Crystal  Symmetry  Case  Method  Remark  Result
tetragonal SnWO5  I4mm  -  hybrid DFT (HSE06)  -  calculated energy gap 3.76 eV
Ge2Sn3Si3  R3m  at 2 GPa  DFT-PBE  -  N(EF) 0.033 states/eV per atom
orthorhombic CuGaAsBr  I212121  [100], [010] shear strain component = +3.38%  MACE-MPA-0 (machine-learned potential)  -  energy relative to the unstrained structure 1.831 meV per atom; shearing stress (τ) 0.702 GPa
Pb3S2Se  P-3m1  -  PET-OMAD-S (machine-learned potential)  -  heat of formation -0.54 eV per atom
InGaS2  -  sheet  DFT-PBE  -  conduction-band effective mass 0.24 m0
monoclinic Ga2Al2As3Bi  Pm  -1% [100] uniaxial strain  DFT-PBE  -  distance from Al to its farthest first-shell neighbor 2.690 Å
monoclinic NiPdGeSi  Pm  (100)-plane biaxial strain: -2%  DFT-PBEsol  -  DOS near EF (about ±0.2 eV) 0.262 states/eV per atom; energy relative to the unstrained structure 7.840 meV per atom; average in-plane stress (σxx + σyy)/2 (tensile > 0) -4.053 GPa
monoclinic CdSnSi2O7  C2  -  RPBE  doubtful: it includes the strain energy of another functional's geometry  heat of formation -2.06 eV per atom